Simulation summary

Q: What does r2SCAN give for Au1 Mg3 N1 (Pm-3m)?
A: The shear modulus is 53.8 GPa, the Young's modulus is 135 GPa, the Poisson ratio is 0.26, the density is 6.22 g/cm³, the hydrostatic bulk modulus is 93.2 GPa and the universal anisotropy index is 0.03.